Formula & Space group & Case & Method & Result \\
\hline
Al2Pt & Fm-3m & on the lattice of Al2Cu & WC & D(E) averaged from about 0.2 eV below to about 0.2 eV above E$_F$ 0.374 states/eV per atom; average band velocity magnitude at E$_F$ 10.16 10⁵ m/s \\
niobium metal & - & +1% biaxial strain in the (001) plane & r2SCAN & D(E) averaged from about 0.2 eV below to about 0.2 eV above E$_F$ 1.470 states/eV per atom; average band velocity magnitude at E$_F$ 5.736 10⁵ m/s; E$_{strain}$ 2.551 meV atom⁻¹; mean in-plane stress (negative in compression) 2.291 GPa \\